Calculated properties

crystal; system; method; remark; initial-state In 1s core-level shift (CLS) from the mean In binding energy in the defect-free film [eV]; In 1s BE shift (initial state only, same atom, defective minus pristine) [eV]
amorphous InGaZnO4 generated with a cooling rate of 270 K/ps; "In atom (bonded to 5 O; 3.63 Å from the defect) at an O vacancy with one H 2.3 Å away (charge -1; as H on metal; the missing O was bonded to 2 In and 2 Zn; the metals nearest to the vacant site are Zn at 1.6 Å, In at 1.8 Å, Zn at 1.9 Å, In at 2.3 Å and Ga at 3.4 Å)"; r2SCAN; "not checked against measurements; a learned potential made the glass; it may ionize in a larger cell; metals trap two of the electrons, and in HSE06 such forms are almost never as stable as charge +1; without the cell's charged background, about 0.2 eV higher per unit of positive charge; with the core hole its sign may differ"; -0.19; -0.13